bilayer of GaSe-type GaInS2 (S-Ga-In-S from the bottom) in AbbA CaaC stacking, stacking sequence read from the bottom up, capital letters denote anions / HSE06-D3(BJ) on r²SCAN+rVV10 geometries (remark: not checked against measurements; sensitive to the layer spacing, which this method didn't relax) / total energy minus that of the AbbA BccB stacking sequence: 4.14 meV per unit cell
adsorbate-free wurtzite-structure ZnO(10-10), ordered monolayer of the carboxylic acid C19H38O2 (R-COOH → RCOO* + H*, R = octadecyl, H* on a surface anion), 3.98 molecules/nm², 2 per cell / BEEF-vdW on rev-vdW-DF2 geometries (remark: this kind of calculation missed its lab check; such changes were mostly too negative) / coating-induced vacuum level shift without band bending: -0.53 eV
process HF + Si(NH<sub>2</sub>)(SiH<sub>3</sub>)<sub>2</sub>(NHSiH<sub>3</sub>) → SiH<sub>3</sub>(NH<sub>2</sub>) + SiF(NH<sub>2</sub>)(SiH<sub>3</sub>)<sub>2</sub> in the aqueous phase, undissociated species, c = 1 mol/L, pure H2O as implicit solvent only / r²SCAN-D4/SMD//B3LYP-D4 (remark: checked against only a few measurements; the continuum hydrates HF too weakly) / ΔG<sub>rxn</sub> at 25 °C: -78.8 kJ mol⁻¹
pristine Mo(110) slab, band of the rock of CH3 bonded to three Mo (the lower in wavenumber of 2 such; one mode per cell) at the reacting site after the step Pt(MeCp)Me3 → Pt(MeCp)Me2* + Me*, lateral cell size 1.1 nm² / rev-vdW-DF2 (remark: such values missed their lab check in r2SCAN+rVV10; other bonds also changed, which the equation doesn't show; the product may have lower forms) / ω<sub>harm</sub>: 442 cm^-1
Pd diffusion along the coincidence interface of Ru(0001) with Ti-terminated TiN(111), near-coincidence 16:13 cell, rotated through 13.9°, TiN layer under 0.3% and 0.3% in-plane strain / DFT (PBEsol) (remark: the same calculation in r2SCAN missed its lab check; an idealized interface) / E<sub>seg</sub> relative to the most stable bulk Ru site (negative = bound): -0.61 eV
bare Ge(100), with buckled dimers (p(2×2)), surface Ge atom (bonded to 3 Ge, and to C of the adsorbate; 0.4 Å below the adsorbate-free surface's top heavy atom; one of 2 alike) beside intact adsorbed benzene, coverage 0.78 per nm² / PBEsol ΔSCF on r²SCAN+rVV10 geometries (remark: a 3p hole stands in for the 3d one) / Ge 3d5/2 BE (vs. E<sub>vac</sub> of the adsorbate-free surface, one-point calibration to experiment): 33.75 eV / Ge 3d5/2 BE shift from the substrate signal: -0.07 eV
aqueous Nb-O scission with H3PO4 as the etching species (NbO(OH)2-ONbO(OH)2 cluster for Nb2O5), with 3 extra explicit water molecules and 1 M etchant, route where the new group first attaches to the metal / ωB97M-V/SMD//B3LYP-D4 (remark: this method missed its lab check; includes the metal's uptake of water; the metal may hold too few waters; forms with a further bridge, which can be much lower, were left out) / electronic energy of the reactant complex relative to the isolated reactants: -98.0 kJ mol⁻¹ / electronic energy of transition state 1 (niobium–oxygen bond formation) referenced to the infinitely separated reactants: -105.0 kJ mol⁻¹ / ΔE<sub>elec</sub> (separated reactants → INT, bond intact, new metal-bound group other than H2O): -147.0 kJ mol⁻¹ / electronic energy of the second transition state (Nb–O bond breaking) with respect to the isolated reactants: -103.0 kJ mol⁻¹ / relative electronic energy of the product complex (separated reactants set to zero): -123.9 kJ mol⁻¹
excess nitrogen atom in a-W<sub>4</sub>N, one supercell, lowest-energy site, W at 2.03, 2.06, 2.13, 2.14 and 2.16 Å, without ZPE / r2SCAN meta-GGA (remark: not checked against measurements; a learned potential made the glass) / solution energy per atom at the most stable site relative to N<sub>2</sub> gas: -1.37 eV